Simulation summary

At the r2SCAN level, an O atom (of a hydroxyl; neighbours Ga at 1.93 Å (which has 4 O), Zn at 2.03 Å (5 O); H at 0.968 Å; 0.97 Å from the defect) at interstitial H (charge -1; as a hydroxyl; nearest metals Ga at 2.4 Å, Zn at 2.5 Å, In at 3.1 Å, Ga at 3.4 Å and Zn at 3.6 Å) in low-density amorphous structure of InGaZnO$_{4}$ at 5.53 grams per cubic centimetre (remark: such values missed their lab check; a learned potential made the glass; metals trap two of the electrons, and in HSE06 such forms are almost never as stable as charge +1; includes a lasting rearrangement of the glass) shows a ¹⁷O quadrupole coupling constant (C_Q) of -6.73 MHz and a η$_{Q}$ of 0.57. According to HSE06 on r2SCAN geometries, an O atom (bonded to 3 Ga; 2.75 Å from the defect) at an O vacancy holding two H (charge +2; as one H on metal and a hydroxyl; the missing O was bonded to 2 Ga and 1 Zn; nearest metals Ga at 1.7 Å, Zn at 1.9 Å, Ga at 2.5 Å, Ga at 3.1 Å and In at 3.5 Å) in amorphous multicomponent oxide with In, Ga and Zn cations in a mole ratio of 1:3:2 (remark: such values missed their lab check; a learned potential made the glass) has a ¹⁷O quadrupole coupling constant (C_Q) of 5.78 MHz. At the r2SCAN level, an O atom (bonded to 1 Ga and 2 Zn at 1.82 to 1.99 Å) in amorphous multicomponent oxide with In, Ga and Zn cations in a mole ratio of 5:1:6 (sample 2, generated by quenching, no defect introduced) (remark: such values missed their lab check; a learned potential made the glass) shows a ¹⁷O quadrupole coupling constant (C_Q) of -2.84 MHz and a η$_{Q}$ of 0.66. At the r2SCAN level, an O atom (bonded to 1 In, 1 Ga and 1 Zn; 3.57 Å from the defect) at interstitial H (charge +1; as a hydroxyl; nearest metals Ga at 2.4 Å, In at 2.7 Å, Ga at 2.8 Å, In at 2.8 Å and In at 2.8 Å) in amorphous multicomponent oxide with In, Ga and Zn cations in a mole ratio of 4:2:3 (remark: such values missed their lab check; a learned potential made the glass) shows a ¹⁷O quadrupole coupling constant (C_Q) of 5.60 MHz and a η$_{Q}$ of 0.50. According to HSE06 on r2SCAN geometries, an O atom (neighbours Zn at 1.96 Å (which has 4 O), In at 2.05 Å (4 O), In at 2.14 Å (5 O); 2.45 Å from the defect) at an O vacancy (charge +2; the missing O was bonded to 2 In and 1 Ga; nearest metals In at 2.2 Å, Ga at 2.5 Å, In at 2.5 Å, Zn at 3.4 Å and In at 3.9 Å) in amorphous multicomponent oxide with In, Ga and Zn cations in a mole ratio of 1:1:2 (remark: such values missed their lab check; a learned potential made the glass; includes a lasting rearrangement of the glass) has a ¹⁷O quadrupole coupling constant (C_Q) of 5.50 MHz and a η$_{Q}$ of 0.51. At the r2SCAN level, an O atom (bonded to 1 Ga and 2 Zn; 3.12 Å from the defect) at an O vacancy holding one H (charge +1; as H on metal; the missing O was bonded to 1 In, 1 Ga and 2 Zn; nearest metals Ga at 1.8 Å, Zn at 2.0 Å, Zn at 2.4 Å, In at 2.6 Å and Zn at 3.5 Å) in amorphous In-Ga-Zn oxide (In:Ga:Zn = 2:1:3) (remark: such values missed their lab check; a learned potential made the glass) shows a ¹⁷O quadrupole coupling constant (C_Q) of -3.82 MHz and a η$_{Q}$ of 0.38.